First-principles data

According to DFT (r2SCAN), a (0001) slab of Cu3VTe3Se in R3m, no. 160 (outermost layer 3 Cu, subsurface Se, from the bulk band edges) has an ionisation energy of 5.43 eV.

According to DFT (r2SCAN), a (130) slab of CaV4O6 in Cmcm, no. 63 (outermost layer a half layer of CaO, subsurface O) has a local moment on the vanadium atoms nearest the surface of 1.53 Bohr magnetons.

At the r²SCAN+U level, the (10-10) surface of Ba3NiSb2O9 in P63/mmc (ending in half a plane of Ba2Ni2 over O) shows a computed surface bandgap E_g of 2.70 eV.

At the r²SCAN with HSE06 band edges level, Mg incorporated on the Na sublattice (MgNa) in Na2Ba2UO2S4 in P-1, no. 2 (remark: further charges may be stable) shows a (+1/0) CTL above the VBM of 1.71 eV and a (+1/0) CTL below the CBM of 0.85 eV.

According to DFT (r2SCAN), a (0001) slab of yttrium hexacyanocobaltate(III) (YCo(CN)6) in P63/mmc, no. 194 (outermost layer a half layer of Co, subsurface 3 C) has a mean surface excess energy per unit area of 0.89 J m⁻², an energy of filled surface states above the top of the valence band of 2.79 eV, a lowest empty surface level below the bottom of the conduction band of 1.67 eV and an average isotropic surface stress (positive = tensile) of 0.2 N/m.

According to DFT (r2SCAN), a (100) slab of Ho5Mg24 in I-43m, no. 217 (outermost layer Ho, subsurface 2 Mg) has a work function φ of 3.26 eV.

According to r²SCAN+rVV10 with HSE06 band edges, Sb vacancy in CdGaSbS in R3m (in the growth that favours it most) (remark: further charges may be stable) has a charge-state +3 formation energy (E_F at the VB maximum) of 2.85 eV, a charge-state +1 formation energy (E_F at the VB maximum) of 2.37 eV, a charge-state 0 formation energy (E_F at the VB maximum) of 2.72 eV and a charge-state -1 formation energy (E_F at the VB maximum) of 2.85 eV.

According to DFT (r2SCAN), a (001) slab of Rh2TeO6 in P42/mnm, no. 136 (outermost layer a half layer of TeO2, subsurface RhO2) has a surface formation energy of 1.48 J m⁻².

At the hybrid DFT (HSE06) level, a substitutionally disordered alloy of GdTaxNb1−xO4 (x = 0.875) in C2/c, no. 15 shows a computed band-gap energy of 5.46 eV.

According to DFT (r2SCAN), a (101) slab of ordered Sn0.25Ge0.5Si0.25 in I-42d, no. 122 (outermost layer Sn, subsurface Ge, from the bulk band edges) has an electron affinity of 3.66 eV.

According to hybrid DFT (HSE06), the (10-12) surface of MgZnSe2 in P3m1 (ending in half a plane of Mg over Se, from the bulk band edges) has an electron affinity of 4.03 eV.

At the DFT (r2SCAN) level, a (100) slab of CaNiGe in P4/nmm, no. 129 (outermost layer a half layer of CaNiGe, subsurface CaNiGe) shows a mean in-plane tensile surface stress of 1.0 N/m.